First-principles data

According to PET-OMat-S (machine-learned potential), Ag6LiInS4 (space group I222) (remark: doubtful: it relaxed to a cell whose proportions differ from the given one's by over 8%) has a shear modulus (Hill average) of 3.42 GPa, a Young's modulus (Hill average) of 9.89 GPa, a highest zone-centre vibration of the computed cell of 333.5 cm⁻¹, a Poisson's ratio (Hill average) of 0.447, a longitudinal speed of sound in a polycrystal of 2.661 km/s and a transverse speed of sound in a polycrystal of 0.821 km/s.
According to GGA-PBEsol, yttrium on the magnesium site (site 1 of 2) in MgZnO₂ (space group Cm) (substitution level 1/9) has a calculated widest gap near the Fermi level of 1.957 eV and a calculated gap between filled and empty levels of 0.000 eV. Experiment gives Mg0.5Zn0.5O (alloy) a band gap of 4.5 eV (film, metastable solid solution).
According to r²SCAN, a two-dimensional crystal of Cr₂I₅Cl (remark: doubtful: it includes the strain energy of another functional's geometry) has an energy of mixing from CrCl3 and CrI3 as such sheets of 11.83 meV/atom.
At the GGA-PBEsol level, Bi substituting for Se in OsSe2 (space group Pa-3) (1 in 16) (remark: doubtful) shows a density of states within about 0.4 eV of the Fermi level of 0.265 states/eV per atom.